First-principles data

When TiNiSi-type LaPdSn(2 1 0) surface is calculated with DFT-r2SCAN, the work function is 3.2 eV.
When Zn₂GaO₂N [Cmc2₁] is calculated with r2SCANh, the volume is 12 Å³ per atom.
When BaV₃O₈ [P2₁/m] is calculated with Boltzmann equation in r2SCAN+U (remark: without scattering by spins), the ratio of the best direction's lattice thermal conductivity to the worst's at 300 K by the Boltzmann equation in r2SCAN+U is 2.27, the lattice thermal conductivity in its worst direction at 300 K by the Boltzmann equation in r2SCAN+U is 0.87 W/(m K) and the mean lattice thermal conductivity in r2SCAN+U at 300 K is 1.40 W/(m K).
We ran DFT-r2SCAN on HfFeAl [Cmcm] and found that its formation energy is -0.4 eV per atom.